Within PBEsol ΔSCF on r2SCAN+rVV10 geometries, a surface Zn atom (bonded to 4 O; 1.8 Å below the surface's top heavy atom; one of 2 alike) of amorphous InGaZnO$_4$ bearing 6.9 OH groups per square nanometer (remark: its lab check passed, but had no case like this; one small patch, and a learned potential made the glass; the surface is metastable, as it has a lower form; its calibration, in a metal, may not carry over) is found to have a core-level Zn 2p3/2 binding energy (from the vacuum level, calibrated to one measured line) of 1026.13 eV.